Computed values

| crystal | symmetry | case | functional | remark | result |
|---|---|---|---|---|---|
| LaMn4Al8 | I4/mmm, no. 139 | neutral Mn self-interstitial, 26 atoms per supercell | PBEsol | not the ground state; doubtful | DOS within ~0.4 eV of EF 0.744 states/eV per atom; spin polarization P close to the Fermi level -13.25 %; total spin magnetic moment of the cell 9.294 Bohr magnetons; maximum site-projected spin moment 2.383 Bohr magnetons |
| Ti3Pd3Ge2Si | P-62m, no. 189 | - | HSE06 | doubtful: the average over energy may be far from the value at the Fermi level itself, and can even change the other way | DOS within ~0.4 eV of EF 0.340 states/eV per atom |
| Sr2Pt4Zn3Al | P-4m2, no. 115 | Cu-for-Pt substitution (site 2 of 3), 25% Cu doping | revTPSS | - | DOS within ~0.4 eV of EF 0.414 states/eV per atom |
| Mg3Ir2PtIn3 | P-62m | - | r2SCAN+SOC | doubtful: it includes the strain energy of another functional's geometry | E_form -0.4 eV atom⁻¹ |
| GeBiTe3 | P-31m | Pb substituting for Bi, 1 in 6 | rVV10 | doubtful | ΔE_sub 0.0 eV |
| Hf2Nb2Zn | I4/mmm | - | LDA | - | DOS within ~0.2 eV of EF 1.017 states/eV per atom |
| Y3NiGa3Si2 | P-62m, no. 189 | - | HSEsol | - | theoretical band-gap energy 0.0 eV |
| RbBeI3(001) | C2/m, no. 12 | slab thickness = 18.0 Å | HSE06 | - | surface energy 0.0 J m⁻² |
| Ga8P2As3Sb3 | Pm | Sn substituting for Ga (site 1 of 8), 1 in 16 | BEEF-vdW | - | ΔE_sub 0.9 eV |
| SrPbHf2O6 | Imm2, no. 44 | neutral vacancy on the O sublattice (site 2 of 3), 30 atoms per supercell | ωB97X | - | theoretical highest occupied to lowest unoccupied eigenvalue gap 6.501 eV |
| MnS2 | - | neutral vacancy on the Mn sublattice in a sheet, 36 atoms per supercell | HISS | doubtful: this k-mesh is coarse for a metal | electron work function 6.1 eV |
| Ag3CuAl2(110) | P4mm, no. 99 | slab thickness = 8.6 Å | GAM | doubtful: it includes the strain energy of another functional's geometry | surface energy 1.1 J m⁻² |
| MgNi2P2 | I4/mmm, no. 139 | Co-for-Ni substitution, 1 out of 10 | MS-PBEl | doubtful: it includes the strain energy of another functional's geometry | ΔE_sub 0.0 eV |
| LaFeSi2 | Cmcm | (001) surface, 4.0 Å film | HSE06 | doubtful | electron work function 3.5 eV |
| Ge3Si | Pmma | Pb substituting for Ge (site 3 of 3), 1 in 24 | PBEsol | - | ΔE_sub 1.1 eV |
| AgAl3In2Se8 | P-4 | - | AK13 | - | directionally averaged hole effective mass (harmonic mean) 1.297 m_0 |